Computed values

CsTl3Sn4S6 (cesium thallium tin sulfide) (P2_1, monoclinic) | r2SCAN+rVV10 | Debye velocity vD: 1.12 km/s | highest acoustic velocity v_max over all propagation directions: 2.86 km/s | slowest speed of sound in any crystal direction: 0.46 km/s | Zac (polycrystalline): 12.6 MRayl | κ_min (Cahill, 300 K): 0.25 W/m·K
Y3SiSe2(010) surface (Immm, orthorhombic) | r2SCAN | work function Φ: 2.62 eV
NaCuO2 (sodium cuprate(III)) (Amm2, orthorhombic) | r2SCAN+U | bulk modulus B: 78 GPa
MgTe (magnesium telluride) (P6_422, hexagonal) | r2SCAN+rVV10 | calculated band gap Eg: 2.37 eV [experiment: MgTe (phase not stated): band gap 3.5 eV (approximate value)]